DFT results

Th3IrZn3Ga2 in P-62m
functional: DFT-PBEsol
phonon contribution to the resistivity at T = 300 K along the best-conducting axis: 74.73 μΩ-cm
resistivity anisotropy ρ_max/ρ_min: 1.38
electron-phonon resistivity at 77 K in the Ziman approximation: 17.27 μΩ-cm
temperature coefficient of the phonon-limited resistivity at 300 K: 0.34 % per K
Drude relaxation time at 300 K: 8.9 fs
DFT-PBEsol intraband plasma frequency: 2.59 eV

PtOsO4 in Cmmm
functional: DFT-PBEsol
phonon contribution to the resistivity at T = 300 K along the best-conducting axis: 64.80 μΩ-cm
resistivity anisotropy ρ_max/ρ_min: 2.94
electron-phonon resistivity at 77 K in the Ziman approximation: 9.54 μΩ-cm
temperature coefficient of the phonon-limited resistivity at 300 K: 0.414 % per K
Drude relaxation time at 300 K: 5.8 fs
DFT-PBEsol intraband plasma frequency: 3.02 eV

Ta2N3 in P-4m2
functional: DFT-r2SCAN
phonon contribution to the resistivity at T = 300 K along the best-conducting axis: 46.85 μΩ-cm
resistivity anisotropy ρ_max/ρ_min: 4.33
Ziman resistivity ρ_e-ph at T = 77 K (r²SCAN): 8.60 μΩ-cm
r2SCAN phonon-limited TCR at 300 K: 0.40 % per K
Drude relaxation time at 300 K (r2SCAN): 4.8 fs
ħω_p (r²SCAN): 4.03 eV

ScAsTe in P4/nmm
functional: DFT-PBEsol
phonon contribution to the resistivity at T = 300 K along the best-conducting axis: 22.92 μΩ-cm
resistivity anisotropy ρ_max/ρ_min: 3.77
electron-phonon resistivity at 77 K in the Ziman approximation: 5.26 μΩ-cm
temperature coefficient of the phonon-limited resistivity at 300 K: 0.35 % per K
Drude relaxation time at 300 K: 6.5 fs
DFT-PBEsol intraband plasma frequency: 4.98 eV